First-principles data

AM05 run on trigonal Cd₃HgZn₂Te₆ (P3m1) finished: calculated E_g^dir = 0.224 eV
evGW0@r²SCAN run on Na2SrBiF (P4/mmm) finished: calculated band-gap energy = 1.42 eV